First-principles data

HISS+SOC run on ordered Mg0.4Zn0.6S0.8Se0.2 (Cm, No. 8), (010)-oriented surface, 5.9 Å slab finished: theoretical smallest direct gap = 4.110 eV
HSEsol run on ordered Sr0.5Ca0.5CrO4 (I-4m2, No. 119), (100)-oriented surface, 11.1 Å slab finished: electron affinity = 4.5 eV